{"formula": "thermal ALD of Pt on Pt(111) from Pt(CH3)3Cp, then O2, then NH3", "case": "doses: 10 Pa for 2 s then 100 Pa for 10 s then 100 Pa for 10 s, with 5 s purges", "xc": "a mean-field microkinetic model on optB88-vdW//rev-vdW-DF2 (worse than guessing on published processes)", "remark": "this model missed its lab check; the precursor already loosens a ligand as it lands; the model has no sink for the precursor's carbon, so any that stays limits growth; self-limited growth", "net growth per cycle (GPC) of Pt at 200 °C [atoms/nm²]": 2.0, "net growth per cycle (GPC) of Pt at 300 °C [atoms/nm²]": 3.6, "net growth per cycle (GPC) of Pt at 400 °C [atoms/nm²]": 2.3}